1. amorphous InGaZnO4, Zn atom (bonded to 4 O; 3.23 Å from the defect) at interstitial H (charge -1; as H on metal; nearest metals In at 1.9 Å, In at 1.9 Å, Ga at 2.8 Å, Ga at 2.8 Å and Zn at 3.2 Å): HSE06 on r²SCAN geometries (remark: such values missed their lab check; a learned potential made the glass; usually not the lowest form at this charge; includes a lasting rearrangement of the glass) ⁶⁷Zn NQCC (C_Q) 33.6 MHz